First-principles data

[scalar-relativistic r2SCAN] free pair of neutral strontium and molybdenum atoms, lowest electronic state found, the interaction energy over the bare nuclei's repulsion (remark: not checked against measurements): ratio of the interatomic potential to the unscreened nuclear Coulomb repulsion at 0.8 Å = 0.0171, ratio of the interatomic potential to the unscreened nuclear Coulomb repulsion at 0.9 Å = 0.0122, ratio of the interatomic potential to the unscreened nuclear Coulomb repulsion at 1 Å = 0.00865, ratio of the interatomic potential to the unscreened nuclear Coulomb repulsion at 1.1 Å = 0.00608, ratio of the interatomic potential to the unscreened nuclear Coulomb repulsion at 1.2 Å = 0.00430, ratio of the interatomic potential to the unscreened nuclear Coulomb repulsion at 1.3 Å = 0.00305
[scalar-relativistic r2SCAN] free pair of neutral oxygen and silicon atoms, lowest electronic state found, the interaction energy over the bare nuclei's repulsion (remark: not checked against measurements): ratio of the interatomic potential to the unscreened nuclear Coulomb repulsion at 0.8 Å = 0.0345, ratio of the interatomic potential to the unscreened nuclear Coulomb repulsion at 0.9 Å = 0.0202, ratio of the interatomic potential to the unscreened nuclear Coulomb repulsion at 1 Å = 0.00976, ratio of the interatomic potential to the unscreened nuclear Coulomb repulsion at 1.1 Å = 0.00265, ratio of the interatomic potential to the unscreened nuclear Coulomb repulsion at 1.2 Å = -0.00202, ratio of the interatomic potential to the unscreened nuclear Coulomb repulsion at 1.3 Å = -0.00497
[scalar-relativistic r2SCAN] an isolated pair of neutral Cd and Hf atoms, lowest electronic state found, the interaction energy over the bare nuclei's repulsion (remark: not checked against measurements): ratio of the interatomic potential to the unscreened nuclear Coulomb repulsion at 0.4 Å = 0.0623, ratio of the interatomic potential to the unscreened nuclear Coulomb repulsion at 0.45 Å = 0.0484, ratio of the interatomic potential to the unscreened nuclear Coulomb repulsion at 0.5 Å = 0.0379, ratio of the interatomic potential to the unscreened nuclear Coulomb repulsion at 0.6 Å = 0.0244, ratio of the interatomic potential to the unscreened nuclear Coulomb repulsion at 0.7 Å = 0.0163, ratio of the interatomic potential to the unscreened nuclear Coulomb repulsion at 0.8 Å = 0.0109
[scalar-relativistic r2SCAN] free pair of neutral nitrogen and arsenic atoms, lowest electronic state found, the interaction energy over the bare nuclei's repulsion (remark: not checked against measurements): ratio of the interatomic potential to the unscreened nuclear Coulomb repulsion at 0.9 Å = 0.0158, ratio of the interatomic potential to the unscreened nuclear Coulomb repulsion at 1 Å = 0.00963, ratio of the interatomic potential to the unscreened nuclear Coulomb repulsion at 1.1 Å = 0.00514, ratio of the interatomic potential to the unscreened nuclear Coulomb repulsion at 1.2 Å = 0.00205, ratio of the interatomic potential to the unscreened nuclear Coulomb repulsion at 1.3 Å = 1.03e-05, ratio of the interatomic potential to the unscreened nuclear Coulomb repulsion at 1.4 Å = -0.00125
[scalar-relativistic r2SCAN] free pair of neutral strontium and antimony atoms, lowest electronic state found, the interaction energy over the bare nuclei's repulsion (remark: not checked against measurements): ratio of the interatomic potential to the unscreened nuclear Coulomb repulsion at 2.2 Å = 0.000148, ratio of the interatomic potential to the unscreened nuclear Coulomb repulsion at 2.4 Å = 1.51e-05, ratio of the interatomic potential to the unscreened nuclear Coulomb repulsion at 2.6 Å = -7.04e-05, ratio of the interatomic potential to the unscreened nuclear Coulomb repulsion at 2.8 Å = -0.000123
[scalar-relativistic r2SCAN] an isolated pair of neutral Ge and Hg atoms, lowest electronic state found, the interaction energy over the bare nuclei's repulsion (remark: not checked against measurements): ratio of the interatomic potential to the unscreened nuclear Coulomb repulsion at 1.4 Å = 0.00129, ratio of the interatomic potential to the unscreened nuclear Coulomb repulsion at 1.5 Å = 0.000878, ratio of the interatomic potential to the unscreened nuclear Coulomb repulsion at 1.6 Å = 0.000587, ratio of the interatomic potential to the unscreened nuclear Coulomb repulsion at 1.8 Å = 0.000239, ratio of the interatomic potential to the unscreened nuclear Coulomb repulsion at 2 Å = 6.95e-05, ratio of the interatomic potential to the unscreened nuclear Coulomb repulsion at 2.2 Å = -9e-06
[scalar-relativistic r2SCAN] free pair of neutral hydrogen and xenon atoms, lowest electronic state found, the interaction energy over the bare nuclei's repulsion (remark: not checked against measurements): ratio of the interatomic potential to the unscreened nuclear Coulomb repulsion at 2 Å = 0.00122, ratio of the interatomic potential to the unscreened nuclear Coulomb repulsion at 2.2 Å = 0.000638, ratio of the interatomic potential to the unscreened nuclear Coulomb repulsion at 2.4 Å = 0.000306, ratio of the interatomic potential to the unscreened nuclear Coulomb repulsion at 2.6 Å = 0.000123, ratio of the interatomic potential to the unscreened nuclear Coulomb repulsion at 2.8 Å = 2.43e-05
[scalar-relativistic r2SCAN] an isolated pair of neutral Na and Rb atoms, lowest electronic state found, the interaction energy over the bare nuclei's repulsion (remark: not checked against measurements): ratio of the interatomic potential to the unscreened nuclear Coulomb repulsion at 3 Å = -0.000104
[scalar-relativistic r2SCAN] free pair of neutral aluminum and argon atoms, lowest electronic state found, the interaction energy over the bare nuclei's repulsion (remark: not checked against measurements): ratio of the interatomic potential to the unscreened nuclear Coulomb repulsion at 0.125 Å = 0.434, ratio of the interatomic potential to the unscreened nuclear Coulomb repulsion at 0.15 Å = 0.381, ratio of the interatomic potential to the unscreened nuclear Coulomb repulsion at 0.2 Å = 0.294, ratio of the interatomic potential to the unscreened nuclear Coulomb repulsion at 0.25 Å = 0.231, ratio of the interatomic potential to the unscreened nuclear Coulomb repulsion at 0.3 Å = 0.188, ratio of the interatomic potential to the unscreened nuclear Coulomb repulsion at 0.35 Å = 0.158
[scalar-relativistic r2SCAN] free pair of neutral phosphorus and nickel atoms, lowest electronic state found, the interaction energy over the bare nuclei's repulsion (remark: not checked against measurements): ratio of the interatomic potential to the unscreened nuclear Coulomb repulsion at 1.8 Å = -0.000652
[scalar-relativistic r2SCAN] free pair of neutral ruthenium and tellurium atoms, lowest electronic state found, the interaction energy over the bare nuclei's repulsion (remark: not checked against measurements): ratio of the interatomic potential to the unscreened nuclear Coulomb repulsion at 1.4 Å = 0.00195, ratio of the interatomic potential to the unscreened nuclear Coulomb repulsion at 1.5 Å = 0.00130, ratio of the interatomic potential to the unscreened nuclear Coulomb repulsion at 1.6 Å = 0.000830, ratio of the interatomic potential to the unscreened nuclear Coulomb repulsion at 1.8 Å = 0.000265, ratio of the interatomic potential to the unscreened nuclear Coulomb repulsion at 2 Å = -4e-05, ratio of the interatomic potential to the unscreened nuclear Coulomb repulsion at 2.2 Å = -0.000184
[scalar-relativistic r2SCAN] free pair of neutral silver and platinum atoms, lowest electronic state found, the interaction energy over the bare nuclei's repulsion (remark: not checked against measurements): ratio of the interatomic potential to the unscreened nuclear Coulomb repulsion at 0.4 Å = 0.0617, ratio of the interatomic potential to the unscreened nuclear Coulomb repulsion at 0.45 Å = 0.0482, ratio of the interatomic potential to the unscreened nuclear Coulomb repulsion at 0.5 Å = 0.0383, ratio of the interatomic potential to the unscreened nuclear Coulomb repulsion at 0.6 Å = 0.0252, ratio of the interatomic potential to the unscreened nuclear Coulomb repulsion at 0.7 Å = 0.0168, ratio of the interatomic potential to the unscreened nuclear Coulomb repulsion at 0.8 Å = 0.0112
[scalar-relativistic r2SCAN] free pair of neutral vanadium and osmium atoms, lowest electronic state found, the interaction energy over the bare nuclei's repulsion (remark: not checked against measurements): ratio of the interatomic potential to the unscreened nuclear Coulomb repulsion at 0.3 Å = 0.116, ratio of the interatomic potential to the unscreened nuclear Coulomb repulsion at 0.35 Å = 0.0902, ratio of the interatomic potential to the unscreened nuclear Coulomb repulsion at 0.4 Å = 0.0703, ratio of the interatomic potential to the unscreened nuclear Coulomb repulsion at 0.45 Å = 0.0552, ratio of the interatomic potential to the unscreened nuclear Coulomb repulsion at 0.5 Å = 0.0440, ratio of the interatomic potential to the unscreened nuclear Coulomb repulsion at 0.6 Å = 0.0289
[scalar-relativistic r2SCAN] free pair of neutral iron and molybdenum atoms, lowest electronic state found, the interaction energy over the bare nuclei's repulsion (remark: not checked against measurements): ratio of the interatomic potential to the unscreened nuclear Coulomb repulsion at 2 Å = -0.000116
[scalar-relativistic r2SCAN] free pair of neutral zirconium and mercury atoms, lowest electronic state found, the interaction energy over the bare nuclei's repulsion (remark: not checked against measurements; r2SCAN's free Zr atom has a configuration that isn't the lowest in CCSD(T)): ratio of the interatomic potential to the unscreened nuclear Coulomb repulsion at 1.8 Å = 0.000409, ratio of the interatomic potential to the unscreened nuclear Coulomb repulsion at 2 Å = 0.000195, ratio of the interatomic potential to the unscreened nuclear Coulomb repulsion at 2.2 Å = 7.67e-05, ratio of the interatomic potential to the unscreened nuclear Coulomb repulsion at 2.4 Å = 1.38e-05, ratio of the interatomic potential to the unscreened nuclear Coulomb repulsion at 2.6 Å = -1.73e-05, ratio of the interatomic potential to the unscreened nuclear Coulomb repulsion at 2.8 Å = -3.01e-05
[scalar-relativistic r2SCAN] free pair of neutral titanium and platinum atoms, lowest electronic state found, the interaction energy over the bare nuclei's repulsion (remark: not checked against measurements): ratio of the interatomic potential to the unscreened nuclear Coulomb repulsion at 0.3 Å = 0.117, ratio of the interatomic potential to the unscreened nuclear Coulomb repulsion at 0.35 Å = 0.0911, ratio of the interatomic potential to the unscreened nuclear Coulomb repulsion at 0.4 Å = 0.0713, ratio of the interatomic potential to the unscreened nuclear Coulomb repulsion at 0.45 Å = 0.0563, ratio of the interatomic potential to the unscreened nuclear Coulomb repulsion at 0.5 Å = 0.0451, ratio of the interatomic potential to the unscreened nuclear Coulomb repulsion at 0.6 Å = 0.0300
[scalar-relativistic r2SCAN] an isolated pair of neutral Fe and Ag atoms, lowest electronic state found, the interaction energy over the bare nuclei's repulsion (remark: not checked against measurements): ratio of the interatomic potential to the unscreened nuclear Coulomb repulsion at 0.3 Å = 0.134, ratio of the interatomic potential to the unscreened nuclear Coulomb repulsion at 0.35 Å = 0.105, ratio of the interatomic potential to the unscreened nuclear Coulomb repulsion at 0.4 Å = 0.0834, ratio of the interatomic potential to the unscreened nuclear Coulomb repulsion at 0.45 Å = 0.0674, ratio of the interatomic potential to the unscreened nuclear Coulomb repulsion at 0.5 Å = 0.0551, ratio of the interatomic potential to the unscreened nuclear Coulomb repulsion at 0.6 Å = 0.0352
[scalar-relativistic r2SCAN] free pair of neutral sodium and magnesium atoms, lowest electronic state found, the interaction energy over the bare nuclei's repulsion (remark: not checked against measurements): ratio of the interatomic potential to the unscreened nuclear Coulomb repulsion at 0.8 Å = 0.0397, ratio of the interatomic potential to the unscreened nuclear Coulomb repulsion at 0.9 Å = 0.0273, ratio of the interatomic potential to the unscreened nuclear Coulomb repulsion at 1 Å = 0.0190, ratio of the interatomic potential to the unscreened nuclear Coulomb repulsion at 1.1 Å = 0.0137, ratio of the interatomic potential to the unscreened nuclear Coulomb repulsion at 1.2 Å = 0.0102, ratio of the interatomic potential to the unscreened nuclear Coulomb repulsion at 1.3 Å = 0.00787
[scalar-relativistic r2SCAN] free pair of neutral arsenic and osmium atoms, lowest electronic state found, the interaction energy over the bare nuclei's repulsion (remark: not checked against measurements; lacks spin-orbit coupling, which matters here): ratio of the interatomic potential to the unscreened nuclear Coulomb repulsion at 1 Å = 0.00532, ratio of the interatomic potential to the unscreened nuclear Coulomb repulsion at 1.1 Å = 0.00366, ratio of the interatomic potential to the unscreened nuclear Coulomb repulsion at 1.2 Å = 0.00248, ratio of the interatomic potential to the unscreened nuclear Coulomb repulsion at 1.3 Å = 0.00166, ratio of the interatomic potential to the unscreened nuclear Coulomb repulsion at 1.4 Å = 0.00107, ratio of the interatomic potential to the unscreened nuclear Coulomb repulsion at 1.5 Å = 0.000628
[scalar-relativistic r2SCAN] an isolated pair of neutral B and Cd atoms, lowest electronic state found, the interaction energy over the bare nuclei's repulsion (remark: not checked against measurements): ratio of the interatomic potential to the unscreened nuclear Coulomb repulsion at 0.125 Å = 0.395, ratio of the interatomic potential to the unscreened nuclear Coulomb repulsion at 0.15 Å = 0.345, ratio of the interatomic potential to the unscreened nuclear Coulomb repulsion at 0.2 Å = 0.272, ratio of the interatomic potential to the unscreened nuclear Coulomb repulsion at 0.25 Å = 0.215, ratio of the interatomic potential to the unscreened nuclear Coulomb repulsion at 0.3 Å = 0.170, ratio of the interatomic potential to the unscreened nuclear Coulomb repulsion at 0.35 Å = 0.135
[scalar-relativistic r2SCAN] free pair of neutral oxygen and lutetium atoms, lowest electronic state found, the interaction energy over the bare nuclei's repulsion (remark: not checked against measurements): ratio of the interatomic potential to the unscreened nuclear Coulomb repulsion at 0.2 Å = 0.220, ratio of the interatomic potential to the unscreened nuclear Coulomb repulsion at 0.25 Å = 0.167, ratio of the interatomic potential to the unscreened nuclear Coulomb repulsion at 0.3 Å = 0.130, ratio of the interatomic potential to the unscreened nuclear Coulomb repulsion at 0.35 Å = 0.102, ratio of the interatomic potential to the unscreened nuclear Coulomb repulsion at 0.4 Å = 0.0796, ratio of the interatomic potential to the unscreened nuclear Coulomb repulsion at 0.45 Å = 0.0632
[scalar-relativistic r2SCAN] an isolated pair of neutral Sc and Rb atoms, lowest electronic state found, the interaction energy over the bare nuclei's repulsion (remark: not checked against measurements): ratio of the interatomic potential to the unscreened nuclear Coulomb repulsion at 0.6 Å = 0.0424, ratio of the interatomic potential to the unscreened nuclear Coulomb repulsion at 0.7 Å = 0.0309, ratio of the interatomic potential to the unscreened nuclear Coulomb repulsion at 0.8 Å = 0.0228, ratio of the interatomic potential to the unscreened nuclear Coulomb repulsion at 0.9 Å = 0.0167, ratio of the interatomic potential to the unscreened nuclear Coulomb repulsion at 1 Å = 0.0122, ratio of the interatomic potential to the unscreened nuclear Coulomb repulsion at 1.1 Å = 0.00912
[scalar-relativistic r2SCAN] free pair of neutral zinc and krypton atoms, lowest electronic state found, the interaction energy over the bare nuclei's repulsion (remark: not checked against measurements): ratio of the interatomic potential to the unscreened nuclear Coulomb repulsion at 0.25 Å = 0.176, ratio of the interatomic potential to the unscreened nuclear Coulomb repulsion at 0.3 Å = 0.138, ratio of the interatomic potential to the unscreened nuclear Coulomb repulsion at 0.35 Å = 0.107, ratio of the interatomic potential to the unscreened nuclear Coulomb repulsion at 0.4 Å = 0.0848, ratio of the interatomic potential to the unscreened nuclear Coulomb repulsion at 0.45 Å = 0.0686, ratio of the interatomic potential to the unscreened nuclear Coulomb repulsion at 0.5 Å = 0.0555
[scalar-relativistic r2SCAN] free pair of neutral zirconium and barium atoms, lowest electronic state found, the interaction energy over the bare nuclei's repulsion (remark: not checked against measurements): ratio of the interatomic potential to the unscreened nuclear Coulomb repulsion at 0.8 Å = 0.0158, ratio of the interatomic potential to the unscreened nuclear Coulomb repulsion at 0.9 Å = 0.0114, ratio of the interatomic potential to the unscreened nuclear Coulomb repulsion at 1 Å = 0.00847